DFT results

1. amorphous In-Ga-Zn oxide (In:Ga:Zn = 5:1:6), O atom (bonded to 2 In and 1 Zn at 1.92 to 2.10 Å), defect-free, quenched sample 2: r2SCAN meta-GGA (remark: such values missed their lab check; a learned potential made the glass; the sign means little, as η is near 1) ¹⁷O quadrupolar coupling constant C_Q 4.10 MHz, electric field gradient asymmetry parameter 0.97
2. BPSG with an atomic ratio B:P:Si = 3:2:14 (modeled as Si$_{28}$B$_{6}$P$_{4}$O$_{75}$), reaction P-O + NH3 → P-NH2 + H-O of one molecule with one P-O bond, prior to reaction, with the molecule alongside one representative 1.57 Å bond between the attacked P, bound to 4 O, and the leaving O, bridging 1 P and 1 Si at 138°: r²SCAN+rVV10 (remark: the glass is a bond-switching model; other bonds change too) QTAIM charge of the attacked P center 3.78 e, QTAIM charge of the leaving O atom -1.60 e, net Bader charge on the reacting molecule's N -1.41 e, AIM charge on the hydrogen atom being transferred 0.51 e
3. a-InGaZnO (In:Ga:Zn = 1:2:1), In atom (neighbours O at 2.13, 2.18, 2.20, 2.22 and 2.46 Å; nearest metal Zn at 3.15 Å; 1.93 Å from the defect) with the most spin in its sphere at an O vacancy (charge +1; the missing O was bonded to 1 In, 1 Ga and 1 Zn; nearest metals In at 1.9 Å, Zn at 2.0 Å, Ga at 2.7 Å, Zn at 3.4 Å and Ga at 3.5 Å): HSE06 on r²SCAN geometries (remark: not checked against measurements; a learned potential made the glass; it may ionize in a larger cell; this method's Ga and In couplings were 30 to 70% too small in two measured radicals; the isotropic part lacks core polarization; this form is never the stable one in HSE06) ¹¹⁵In isotropic hyperfine coupling constant 4113 MHz, smallest-magnitude principal value of the ¹¹⁵In hyperfine tensor 4041 MHz, ¹¹⁵In hyperfine coupling tensor principal component (intermediate in magnitude) 4041 MHz, ¹¹⁵In HFCC (largest-magnitude principal component) 4258 MHz
4. isolated system of one neutral hydrogen atom and one neutral lithium atom, lowest potential curve found, separated-atom asymptote set to zero: scalar-relativistic CCSD(T) (remark: not checked against measurements) interatomic potential at 0.05 Å 691.2 eV, interatomic potential at 0.07 Å 450.8 eV, interatomic potential at 0.1 Å 276.4 eV, interatomic potential at 0.125 Å 198.9 eV, interatomic potential at 0.15 Å 150.0 eV, interatomic potential at 0.2 Å 94.01 eV
5. gas-phase dissociation AlH2(NMe3) → AlH(NMe3) + H: r²SCAN-D4//ωB97X-D3(BJ) (remark: not checked against measurements) BDE at 0 K 2.75 eV
6. W_Ga with added H near the a-Al$_{2}$O$_{3}$/a-InGa$_{3}$Zn$_{2}$O$_{8}$ interface, 0.6 Å into the a-InGa$_{3}$Zn$_{2}$O$_{8}$ from interface 1: r2SCAN meta-GGA (remark: one site in one model; includes a wider rearrangement of the stack; the passivant doesn't stay bonded at the defect; an unsure charge correction; not checked against measurements) binding energy E$_{b}$ referenced to an isolated H atom, positive for a bound state, for the Fermi level at the valence band maximum of amorphous InGa$_{3}$Zn$_{2}$O$_{8}$ 6.26 eV, H binding energy with E$_{F}$ at midgap of a-InGa$_{3}$Zn$_{2}$O$_{8}$ (free-atom reference, positive = bound) 5.41 eV, binding energy E$_{b}$ referenced to an isolated H atom, positive for a bound state, for the Fermi level at the conduction band minimum of amorphous InGa$_{3}$Zn$_{2}$O$_{8}$ 4.55 eV
7. reduced-density amorphous InGaZnO$_{4}$ (ρ = 4.75 g cm⁻³), O atom (bonded to 1 In and 2 Zn; 3.26 Å from the defect) at an O vacancy holding one H (charge +1; as H on metal; the missing O was bonded to 1 In, 1 Ga and 1 Zn; nearest metals Zn at 1.8 Å, Ga at 2.2 Å, In at 2.2 Å, Ga at 3.2 Å and Zn at 3.7 Å): r2SCAN meta-GGA (remark: such values missed their lab check; a learned potential made the glass) ¹⁷O quadrupolar coupling constant C_Q 5.68 MHz, electric field gradient asymmetry parameter 0.37
8. electron-attachment-induced fragmentation of vapor-phase MoOFCl into MoOCl⁻ and neutral F: r²SCAN-D4//ωB97X-D3(BJ) (remark: not checked against measurements; a ground state's spin is unsure) 0 K thermochemical threshold energy 4.42 eV
9. gaseous tetrakis(diethylamido)hafnium (Hf(NEt2)4), C atom (bonded to 3 H and C; one of 8 alike), isolated molecule: r²SCAN+rVV10 C-H bond distance 1.09 Å, interatomic distance between bonded C atoms 1.52 Å
10. gaseous Zr(vinyl)Cl3, name: trichloro(vinyl)zirconium: ωB97X-D3(BJ) ZPE 1.223 eV
11. gaseous AlH2(vinyl), name: dihydrido(vinyl)aluminium: ωB97M-V without VV10//ωB97X-D3(BJ) total dipole moment 0.82 D
12. amorphous In-Zn oxide (In:Zn = 2:1), O atom (bonded to 2 In and 2 Zn; 2.51 Å from the defect) at an O vacancy holding one H (charge +1; as H on metal; the missing O was bonded to 3 In and 1 Zn; nearest metals Zn at 1.8 Å, In at 2.1 Å, In at 2.3 Å, In at 2.6 Å and In at 3.4 Å): HSE06 on r²SCAN geometries (remark: such values missed their lab check; a learned potential made the glass) ¹⁷O quadrupolar coupling constant C_Q 3.43 MHz
13. one Re atom on suspended single-layer 1H-MoS$_{2}$ with two vertically aligned S vacancies, one per face: rev-vdW-DF2 on r²SCAN+rVV10 geometries (remark: the same calculation in r2SCAN+rVV10 missed its lab check) ΔE$_{min}$ (ref. adatom on pristine sheet) -2.80 eV, energy at the through-sheet saddle point with respect to an adatom on the defect-free sheet -0.58 eV
14. loss of one Cl atom from adsorbed SiCl$_{2}$F$_{2}$ to the surface, forming SiClF$_{2}$* and Cl*, on Si-terminated Mo$_{3}$Si(110): r²SCAN+rVV10//rev-vdW-DF2 (remark: not checked against measurements) surface reaction energy ΔE, each adsorbate in its own cell -0.89 eV
15. dissociation of adsorbed MoO$_{2}$Cl$_{2}$ into adsorbed MoO$_{2}$Cl and Cl on H-covered, Si-terminated tetragonal MoSi$_{2}$(112) (7.3 H nm⁻²), A = 1.24 nm²: optB88-vdW//rev-vdW-DF2 (remark: the same calculation in rev-vdW-DF2 missed its lab check on clean surfaces' barriers; the surface itself rearranges; the layer rearranges into a higher form than its reference, and a lower one may exist) transition-state energy relative to the gas-phase reactant -2.76 eV, TS energy shift, covered minus clean surface, gas-referenced 0.04 eV
16. MoCl$_{5}$ adsorbate on OH/NH-terminated β-Si$_{3}$N$_{4}$(0001) (6.0 OH nm⁻², 6.0 NH nm⁻²), undissociated, 0.67 molecules/nm²: HSE06-D3//r²SCAN+rVV10 (remark: not checked against measurements; the surface is metastable, as it has a lower form; a bond of the surface opens) E$_{slab}$+ads − E$_{slab}$ − E$_{ads}$,free -1.60 eV